Q: What does HSE06@PBE give for a nanosheet of ordered In₀.₅Ga₀.₅Se (P3m1) (3 layers) (remark: doubtful)?
A: The ionisation energy is 5.66 eV.

Measurements on In2O3 (Ia-3) find an ionisation energy of 8.15 eV.
Task: estimate the r2SCAN meta-GGA result for the Rh2O3(II)-type indium(III) oxide (0 1 0) surface (8.3 Å film).
Answer: ionisation energy 6.52 eV

Q: What does LAK give for a (0 0 1)-oriented surface of copper gallium aluminum oxide (Cu₂GaAlO₄) (Pnnm) (7.3 Å film)?
A: The ionisation energy is 4.73 eV.

Task: estimate the GGA-PBE result for the Hg₂ZnS₂Se (112̄0) surface (P3m1) (6.2 Å film).
Answer: ionisation energy 5.73 eV

Task: estimate the GGA-PBE result for the (11-20) surface of In2PAs (P3m1) (6.4 Å film).
Answer: ionisation energy 5.33 eV

Task: estimate the SCAN result for a nanosheet of molybdenum tungsten sulfide (MoW₂S₆) (Cm) (2 layers) (remark: doubtful).
Answer: ionisation energy 5.62 eV

Task: estimate the HSE06@PBE result for a sheet of Sb6SSe4Te4 (Cm) (1 layer) (remark: doubtful).
Answer: ionisation energy 5.45 eV

Task: estimate the HSE06 hybrid DFT result for a nanosheet of cadmium(II) chloride (R3̄m) (1 layer).
Answer: ionisation energy 8.92 eV

Task: estimate the GGA-PBEsol result for a (1 0 0)-oriented surface of magnesium lead oxide (MgPbO₂) (P4/nmm) (8.0 Å film).
Answer: ionisation energy 4.93 eV

Task: estimate the GGA-PBE result for the (001) surface of SrTe2 (Pa-3) (15.9 Å film).
Answer: ionisation energy 5.02 eV

Task: estimate the DFT-LDA result for a nanosheet of ordered SnS₁.₅Se₀.₅ (Pmn2₁) (1 layer) (remark: doubtful).
Answer: ionisation energy 6.38 eV

Q: What does HSE06 hybrid DFT give for a sheet of Bi3SbSeSTe4 (remark: doubtful)?
A: The ionisation energy is 5.58 eV.